{"compound": "hexagonal 2H-MoTe2 (P63/mmc) with Te sites 1% occupied by O (2.6×10²⁰ dopants/cm³)", "system": "bulk layered crystal, periodic array of neutral dopants, at the undoped r2SCAN+rVV10 lattice, no spin-orbit coupling", "method": "LAK on r²SCAN+rVV10 geometries", "remark": "not checked against measurements", "electron–dopant scattering potential (rms matrix element × cell volume) for states 0.71 Å⁻¹ apart and 0.00 eV from the band edge [eV Å³]": 35}
{"compound": "F-43m InSb containing 4.5×10²⁰ cm⁻³ of Tl_In defects (3.12% of In sites)", "system": "non-SOC calculation, ordered array of charge-neutral dopants, undoped r2SCAN+rVV10 cell parameters", "method": "LAK on r²SCAN geometries", "remark": "not checked against measurements", "electron–dopant scattering potential (rms matrix element × cell volume) for states 0.83 Å⁻¹ apart and 0.74 eV from the band edge [eV Å³]": 91}
{"compound": "hexagonal 2H-WS2 (P63/mmc) with S sites 1% occupied by Cl (3.7×10²⁰ dopants/cm³)", "system": "bulk layered crystal, periodic array of neutral dopants, at the undoped r2SCAN+rVV10 lattice, site symmetry m, no spin-orbit coupling", "method": "r²SCAN on r²SCAN+rVV10 geometries", "remark": "not checked against measurements; another form is close in energy, and other methods may prefer it", "electron–dopant scattering potential (rms matrix element × cell volume) for states 0.79 Å⁻¹ apart and 0.02 eV from the band edge [eV Å³]": 48}
{"compound": "anatase TiO2 (I41/amd) with Zr on 3.12% of the Ti sites (9.1×10²⁰ cm⁻³)", "system": "periodic array of neutral dopants, at the undoped r2SCAN lattice, no spin-orbit coupling", "method": "r²SCAN", "remark": "not checked against measurements", "electron–dopant scattering potential (rms matrix element × cell volume) for states 0.66 Å⁻¹ apart and 0.12 eV from the band edge [eV Å³]": 37}
{"compound": "AlP:S (F-43m, N_S = 3.8×10²⁰ cm⁻³, 1.56% of P sites)", "system": "periodic array of neutral dopants, at the undoped r2SCAN lattice, no spin-orbit coupling", "method": "LAK on r²SCAN geometries", "remark": "not checked against measurements", "electron–dopant scattering potential (rms matrix element × cell volume) for states 1.15 Å⁻¹ apart and 0.00 eV from the band edge [eV Å³]": 67}
{"compound": "In2O3 (Ia-3) with Mo on 1.56% of the In sites (4.8×10²⁰ cm⁻³)", "system": "periodic array of neutral dopants, site beside 6 O, at the undoped r2SCAN lattice, site symmetry -3, no spin-orbit coupling", "method": "LAK on r²SCAN geometries", "remark": "not checked against measurements; another form is close in energy, and other methods may prefer it; dopant states pin the Fermi level, so the carrier count is an estimate", "electron–dopant scattering potential (rms matrix element × cell volume) for states 0.54 Å⁻¹ apart and 0.99 eV from the band edge [eV Å³]": 60}
{"compound": "BN in the cubic F-43m structure with 3.12% of the N atoms replaced by O (2.7×10²¹ cm⁻³)", "system": "periodic array of neutral dopants, at the undoped r2SCAN lattice, no spin-orbit coupling", "method": "HSE06 on r²SCAN geometries", "remark": "not checked against measurements", "electron–dopant scattering potential (rms matrix element × cell volume) for states 1.74 Å⁻¹ apart and 0.00 eV from the band edge [eV Å³]": 110}